Computed values

rhombohedral SiGe(11-20) surface (space group No. 166), film thickness: 5.9 Å, termination: H
functional: DFT (LDA)
remark: doubtful: it includes the strain energy of another functional's geometry
excess energy per unit surface area vs. the bulk and free H2 molecules: 0.188 J/m2

3C-silicon carbide(110) surface, film thickness: 6.2 Å, termination: H
functional: PET-MAD-S 1.6 (machine-learned potential)
excess energy per unit surface area vs. the bulk and free H2 molecules: 0.072 J/m2

Ge (germanium), (111) surface plane, film thickness: 10.0 Å, termination: H
functional: PET-OMat-S (machine-learned potential)
excess energy per unit surface area vs. the bulk and free H2 molecules: 0.223 J/m2